DFT results

Crystal, Symmetry, System, Theory, Remark, As 3d core-level binding energy shift from the defect-free crystal [eV]
zinc-blende GaAs, F-43m, "interstitial As, charge +1, atom: As with 1 Ga at 2.30 Å and 2 As at 2.43 Å, part of the defect", HSE06 ΔSCF on r2SCAN geometries, such values missed their lab check; one k-point can split like atoms by about 0.3 eV, 0.40